First-principles data

At the HSE06 ΔSCF on r2SCAN+rVV10 geometries level, a surface Si atom (bonded to F and 2 Si, and to F of the adsorbate; 1.4 Å below the adsorbate-free surface's top heavy atom; one of 2 alike) beside reacted XeF2 (split into Xe (with no bond to the surface) and 2 × F (on Si)) on F-terminated Si(100)-(2×1) (one F per dimer atom) (at a coverage of 0.85/nm²) (remark: its lab check passed, but had no case like this; other products may be lower) shows a Si 2p3/2 BE (vs. E_vac of the adsorbate-free surface, one-point calibration to experiment) of 107.92 eV and a Si 2p3/2 binding energy shift relative to the substrate peak of 2.20 eV. According to PBEsol ΔSCF on r2SCAN+rVV10 geometries, a surface Si atom (bonded to H and 3 O; 1.4 Å below the adsorbate-free surface's top heavy atom) beside reacted SiHMe3 (split into C3H9Si (on O) and H (on Si)) on surface of dried amorphous SiO₂, with exposed Si atoms under strain and 1.4 free OH per square nanometre (at a coverage of 0.69/nm²) (remark: its lab check passed, but had no case like this; one small patch, and a learned potential made the glass; the surface is metastable, as it has a lower form; other products may be lower) has a Si 2p3/2 BE (vs. E_vac of the adsorbate-free surface, one-point calibration to experiment) of 108.34 eV and a Si 2p3/2 binding energy shift relative to the substrate peak of -0.23 eV.